Q: What does r2SCAN give for Sc2Al in P63/mmc?
A: The volume is 21.3 Å³ per atom.

Task: estimate the HSE06 result for AuAsO$_4$ in C2/c.
Answer: calculated least direct gap 3.77 eV